Computed values

KNaO5PrTa [P4/nmm, No. 129] / r2SCAN meta-GGA / mean Bader charge (K): 0.86 e / mean Bader charge (Na): 0.87 e / mean Bader charge (Pr): 2.25 e / mean Bader charge (Ta): 2.83 e / mean Bader charge (O): -1.36 e
CrGaIrMn [F-43m, No. 216] / r2SCAN meta-GGA / mean Bader charge (Cr): 0.67 e / mean Bader charge (Mn): 0.63 e / mean Bader charge (Ir): -1.58 e / mean Bader charge (Ga): 0.28 e
La2ZrPt3Si4 [P-4m2] / r2SCAN meta-GGA / mean Bader charge (La): 1.59 e / mean Bader charge (Zr): 1.47 e / mean Bader charge (Pt): -1.79 e / mean Bader charge (Si): 0.18 e
Au2CuHf3Zn3 [P-62m, No. 189] / r2SCAN meta-GGA / mean Bader charge (Hf): 1.74 e / mean Bader charge (Cu): -0.85 e / mean Bader charge (Au): -1.93 e / mean Bader charge (Zn): -0.17 e
MnO11Rb2U3 [R-3c, No. 167] / r2SCAN+U / mean Bader charge (Rb): 0.87 e / mean Bader charge (Mn): 1.62 e / mean Bader charge (U): 3.03 e / mean Bader charge (O): -1.13 e
VMo5 [Cmmm] / r2SCAN meta-GGA / mean Bader charge (V): 0.75 e / mean Bader charge (Mo): -0.15 e
CoPdTe4 [C2/m, No. 12] / r2SCAN+rVV10 / mean Bader charge (Co): 0.14 e / mean Bader charge (Pd): -0.19 e / mean Bader charge (Te): 0.01 e
Au2CuPd9 [P4/mmm, No. 123] / r2SCAN meta-GGA / mean Bader charge (Pd): 0.00 e / mean Bader charge (Cu): 0.31 e / mean Bader charge (Au): -0.15 e
AlCe3MgS7 [P6_3, No. 173] / r2SCAN meta-GGA / mean Bader charge (Ce): 1.93 e / mean Bader charge (Mg): 1.69 e / mean Bader charge (Al): 2.35 e / mean Bader charge (S): -1.41 e
Au4CuSr2Zn3 [P-4m2, No. 115] / r2SCAN meta-GGA / mean Bader charge (Sr): 1.46 e / mean Bader charge (Cu): 0.01 e / mean Bader charge (Au): -0.96 e / mean Bader charge (Zn): 0.30 e
AlCr2Se4 [Fd-3m] / r2SCAN meta-GGA / mean Bader charge (Al): 2.16 e / mean Bader charge (Cr): 1.22 e / mean Bader charge (Se): -1.15 e
Ni3Pt4Rh2 [C2/m, No. 12] / r2SCAN meta-GGA / mean Bader charge (Ni): 0.40 e / mean Bader charge (Rh): 0.06 e / mean Bader charge (Pt): -0.33 e
AlNbRu2 [P4/mmm, No. 123] / r2SCAN meta-GGA / mean Bader charge (Ru): -1.58 e / mean Bader charge (Nb): 1.30 e / mean Bader charge (Al): 1.86 e
ordered Ba0.5Sr0.5SeO4 [R-3, No. 148] / r2SCAN meta-GGA / mean Bader charge (Ba): 1.70 e / mean Bader charge (Sr): 1.73 e / mean Bader charge (Se): 2.94 e / mean Bader charge (O): -1.16 e
Y2Zn2Sn [Cmmm] / r2SCAN meta-GGA / mean Bader charge (Y): 1.54 e / mean Bader charge (Zn): -0.89 e / mean Bader charge (Sn): -1.29 e
Td-niobium iridium tetratelluride [Pmn2_1, No. 31] / r2SCAN+rVV10 / mean Bader charge (Ir): -0.53 e / mean Bader charge (Nb): 1.32 e / mean Bader charge (Te): -0.20 e
CoIrO6Sr3 [C2/c, No. 15] / r2SCAN+U / mean Bader charge (Sr): 1.59 e / mean Bader charge (Co): 1.30 e / mean Bader charge (Ir): 1.61 e / mean Bader charge (O): -1.28 e
Ca2In6Mg [P6/mmm, No. 191] / r2SCAN meta-GGA / mean Bader charge (Ca): 1.30 e / mean Bader charge (Mg): 1.34 e / mean Bader charge (In): -0.66 e
S6Sr2UY [P2_1/c, No. 14] / r2SCAN+rVV10 / mean Bader charge (Sr): 1.57 e / mean Bader charge (Y): 2.03 e / mean Bader charge (U): 2.20 e / mean Bader charge (S): -1.23 e
C12H17IO3 [P21] / r2SCAN+rVV10 / mean Bader charge (C): 0.20 e / mean Bader charge (H): 0.07 e / mean Bader charge (O): -1.19 e / mean Bader charge (I): -0.07 e
Se2Sr [Pnma, No. 62] / r2SCAN+rVV10 / mean Bader charge (Sr): 1.48 e / mean Bader charge (Se): -0.74 e
CaGa4Pt [Cmcm, No. 63] / r2SCAN meta-GGA / mean Bader charge (Ca): 1.36 e / mean Bader charge (Pt): -1.53 e / mean Bader charge (Ga): 0.04 e
TiMn4Ga [C2/m] / r2SCAN meta-GGA / mean Bader charge (Ti): 1.08 e / mean Bader charge (Mn): -0.08 e / mean Bader charge (Ga): -0.74 e
In3PdSc8 [P6_3mc, No. 186] / r2SCAN meta-GGA / mean Bader charge (Sc): 1.32 e / mean Bader charge (Pd): -3.19 e / mean Bader charge (In): -2.44 e